First-principles data

## CrIr2Ag (space group P4/mmm, no. 123)
r2SCAN results
largest atomic moment: 3.13 μB
magnetisation: 0.15 T
size of the spin polarisation at Fermi level: 21 %
lead of parallel spins over the best other order: -131 meV per magnetic atom

## TaWMn4Al4Si8 (space group Cmmm, no. 65)
r2SCAN results
energy of formation: -0.27 eV per atom

## LuMn2Ge2 (space group I4/mmm)
r2SCAN results
calculated band gap: 0.00 eV

## Mg2Nb3W5 (space group Cmcm, no. 63)
r2SCAN results
net moment: 0.00 μB per atom